Crystal; Symmetry; Case; Method; V/N [Å3/atom]
orthorhombic ZrNb2Pt; Ama2; at 1.5 GPa; PET-MAD-S 1.6 (machine-learned potential); 18.0